First-principles data

At the r²SCAN level, rhombohedral Y₂ZrFe₉ (space group R-3m, rhombohedral) shows a nearest neighbours (Fe–Fe) of 2.44 Å, a nearest neighbours (Zr–Fe) of 2.94 Å and a nearest neighbours (Y–Fe) of 2.96 Å.
At the r²SCAN level, orthorhombic LaRhIr₂B₂ (space group Cmmm, orthorhombic) shows a nearest neighbours (Ir–B) of 2.23 Å, a nearest neighbours (Rh–B) of 2.24 Å and a nearest neighbours (La–La) of 3.11 Å.
According to r²SCAN, Na4Pd(PO4)2 (space group C2/m) has a nearest neighbours (P–O) of 1.52 Å, a nearest neighbours (Pd–O) of 2.04 Å and a nearest neighbours (Na–O) of 2.33 Å.
At the r2SCAN+rVV10 level, orthorhombic Fr₂HgSe₂ (space group Pbam, orthorhombic) shows a nearest neighbours (Hg–Se) of 2.43 Å and a nearest neighbours (Fr–Se) of 3.75 Å.
At the r²SCAN level, tetragonal VFeGa (space group I4mm, tetragonal) shows a nearest neighbours (V–Fe) of 2.47 Å and a nearest neighbours (Fe–Ga) of 2.58 Å.
According to r²SCAN, tetragonal LaAgGa₃ (space group I4mm, tetragonal) has a nearest neighbours (Ag–Ga) of 2.53 Å and a nearest neighbours (La–Ga) of 3.26 Å.
According to r2SCAN+rVV10, rhombohedral Yb₂AsI (space group R-3m, rhombohedral) has a nearest neighbours (Yb–As) of 2.86 Å and a nearest neighbours (Yb–I) of 3.25 Å.
According to r²SCAN, tetragonal SrPd₂InGa (space group P4/nmm, tetragonal) has a nearest neighbours (Pd–Ga) of 2.51 Å, a nearest neighbours (Pd–In) of 2.77 Å and a nearest neighbours (Sr–Pd) of 3.34 Å.
According to r²SCAN, orthorhombic Y₃Ag₄Si₄ (space group Immm, orthorhombic) has a nearest neighbours (Si–Si) of 2.33 Å, a nearest neighbours (Ag–Si) of 2.42 Å, a nearest neighbours (Y–Si) of 3.10 Å and a nearest neighbours (Y–Ag) of 3.14 Å.
According to r²SCAN, PdIn2 (space group Fm-3m) has a nearest neighbours (Pd–In) of 2.77 Å.
At the r2SCAN+rVV10 level, monoclinic Tl₂AgSbBr₆ (space group P2₁/c, monoclinic) shows a nearest neighbours (Ag–Br) of 2.80 Å, a nearest neighbours (Sb–Br) of 2.80 Å and a nearest neighbours (Tl–Br) of 3.30 Å.
At the r²SCAN level, triclinic GdCu(SeO₃)₂Cl (space group P-1, triclinic) shows a nearest neighbours (Se–O) of 1.69 Å, a nearest neighbours (Cu–O) of 1.92 Å, a nearest neighbours (Cu–Cl) of 2.30 Å and a nearest neighbours (Gd–O) of 2.32 Å.
At the r²SCAN level, rhombohedral BaHf(BO₃)₂ (space group R-3c, rhombohedral) shows a nearest neighbours (B–O) of 1.37 Å, a nearest neighbours (Hf–O) of 2.07 Å and a nearest neighbours (Ba–O) of 2.79 Å.
According to r²SCAN, cubic CaLaAuIn (space group F-43m, cubic) has a nearest neighbours (Ca–In) of 3.30 Å and a nearest neighbours (La–Au) of 3.30 Å.
At the r²SCAN level, tetragonal RaSrPdO₂F₂ (space group I4mm, tetragonal) shows a nearest neighbours (Pd–O) of 2.06 Å, a nearest neighbours (Sr–F) of 2.51 Å and a nearest neighbours (Ra–F) of 2.69 Å.
At the r2SCAN+rVV10 level, trigonal PtAuBi₂ (space group P-3m1, trigonal) shows a nearest neighbours (Pt–Au) of 2.79 Å and a nearest neighbours (Pt–Bi) of 2.86 Å.
At the r²SCAN level, Ba2YCu2F11 (space group P32) shows a nearest neighbours (Cu–F) of 1.86 Å, a nearest neighbours (Y–F) of 2.14 Å and a nearest neighbours (Ba–F) of 2.59 Å.
According to r2SCAN+rVV10, K2Li2TeSe (space group P4mm) has a nearest neighbours (Li–Se) of 2.69 Å, a nearest neighbours (Li–Te) of 2.80 Å, a nearest neighbours (K–Li) of 3.31 Å and a nearest neighbours (K–Se) of 3.38 Å.
At the r²SCAN level, Ti4IrC2 (space group Cmcm) shows a nearest neighbours (Ti–C) of 2.12 Å and a nearest neighbours (Ti–Ir) of 2.49 Å.
At the r²SCAN level, hexagonal SmRu₃B₂ (space group P6/mmm, hexagonal) shows a nearest neighbours (Ru–B) of 2.19 Å and a nearest neighbours (Sm–Sm) of 3.02 Å.
At the r2SCAN+rVV10 level, C12H11Br2HgN9O (space group P-1) shows a nearest neighbours (O–H) of 0.97 Å, a nearest neighbours (C–H) of 1.08 Å, a nearest neighbours (C–N) of 1.32 Å, a nearest neighbours (N–N) of 1.36 Å, a nearest neighbours (H–Br) of 2.48 Å and a nearest neighbours (Hg–Br) of 2.49 Å.
According to r²SCAN, ScNi2P2 (space group P-3m1) has a nearest neighbours (Ni–P) of 2.21 Å and a nearest neighbours (Sc–P) of 2.68 Å.
At the r²SCAN level, monoclinic Ba₆Ca₂Ru₃TaO₁₈ (space group Cm, monoclinic) shows a nearest neighbours (Ru–O) of 1.88 Å, a nearest neighbours (Ta–O) of 1.89 Å, a nearest neighbours (Ca–O) of 2.24 Å and a nearest neighbours (Ba–O) of 2.71 Å.
According to r²SCAN, trigonal Nb₃Fe₇CoAl (space group P3m1, trigonal) has a nearest neighbours (Fe–Fe) of 2.38 Å, a nearest neighbours (Fe–Co) of 2.40 Å, a nearest neighbours (Nb–Fe) of 2.77 Å and a nearest neighbours (Fe–Al) of 2.78 Å.